DFT results

Compound	Space group	System	Functional	Vacuum work function [eV]
hexagonal Ti3Mo2GeC4 (0001) surface	#194	-	r2SCAN meta-GGA	5.01
orthorhombic Zr2Se (010) surface	#58	-	r²SCAN+rVV10	3.63
hexagonal Ti2TaO2N (11-21) surface	#187	-	r2SCAN meta-GGA	3.69
orthorhombic CsBaPtAu2 (010) surface	#63	-	r2SCAN meta-GGA	1.40
cubic ScHfRu2 (211) surface	#225	-	r2SCAN meta-GGA	3.62
tetragonal Mg5RhPd5Pb (001) surface	#129	-	r2SCAN meta-GGA	3.94
WB2	R-3m	(20-25) surface	r2SCAN meta-GGA	4.45
monoclinic Rh5Si4 (010) surface	#11	-	r2SCAN meta-GGA	4.79
orthorhombic Ti3Ru6AlSi2 (111) surface	#70	-	r2SCAN meta-GGA	4.02
Fe2Co	P-3m1	(10-10) surface	r2SCAN meta-GGA	4.13
orthorhombic Hf4InGaN2 (001) surface	#59	-	r2SCAN meta-GGA	3.69
rhombohedral Ti3Co4Ga (11-20) surface	#166	-	r2SCAN meta-GGA	4.36
orthorhombic V3B4 (015) surface	#71	-	r2SCAN meta-GGA	4.73
Nb2ZnN	Cmcm	(150) surface	r2SCAN meta-GGA	3.64
Fe2Rh3Al	P-3m1	(01-12) surface	r2SCAN meta-GGA	4.78
orthorhombic Ru2Nb3O10 (010) surface	#33	-	r2SCAN meta-GGA	4.12